According to r2SCAN+rVV10, Bi₂Ru₂O₇(111) (Fd3̄m) with an Al(111) (Fm3̄m) overlayer has a work of separation W_sep of 3.37 J m⁻² and a shortest interatomic distance across the interface of 1.84 angstrom.
At the r2SCAN+rVV10 level, CaSnO₃(0001) (R3̄) with a MgB₂(0001) (P6/mmm) overlayer (remark: this method failed a lab check: work of separation) shows a work of separation W_sep of 1.58 J m⁻².